Simulation summary

wurtzite GaN (#186), lithium atom occupying a gallium lattice site next to a germanium atom occupying a gallium lattice site, charge +1, spin 1, about C1 symmetry, nucleus: Li with 4 N at 1.92 to 2.33 Å, part of the defect, 2.33 Å from the atom with the most spin
functional: HSE06
smallest-magnitude principal component of the ⁷Li HFC tensor: -0.34 MHz
intermediate-magnitude principal component of the ⁷Li HFC tensor: -1.79 MHz
⁷Li principal hyperfine coupling constant of largest magnitude: -5.78 MHz

diamond cubic Si (Fd-3m), Zn on Si's site next to interstitial Li, charge 0, spin 1/2, about C1 symmetry, nucleus: Li with 1 Zn at 2.38 Å and 9 Si at 2.49 to 2.84 Å, part of the defect, 2.68 Å from the atom with the most spin
functional: HSE06
remark: probably depends on the cell's size
smallest-magnitude principal component of the ⁷Li HFC tensor: -1.53 MHz
intermediate-magnitude principal component of the ⁷Li HFC tensor: -2.40 MHz
⁷Li principal hyperfine coupling constant of largest magnitude: -3.44 MHz